First-principles data

ScHf4N4 (I4/m, #87) / r2SCAN+D3(BJ)-ATM+SOC / mean density of states in a window of roughly ±0.2 eV centred on E_F 0.320 states/eV per atom
Sr2MgAu, thin (110)-oriented layer, about 8 Å thick (on the ordered crystal's own axes), with Ag for the outermost Au / LDA (remark: doubtful) / mean density of states in a window of roughly ±0.2 eV centred on E_F 0.881 states/eV per atom